DFT results

Compound  Space group  Functional  Net moment [μB/atom]
orthorhombic Ti2Pd3  Cmcm  r²SCAN  0.00